Calculated properties

crystal  symmetry  system  theory  average DOS within approximately ±0.4 eV of the Fermi level [states/eV per atom]
W2MoN3 (tungsten molybdenum nitride)  C2  neutral tungsten-on-molybdenum antisite, 36-atom cell  HISS  0.434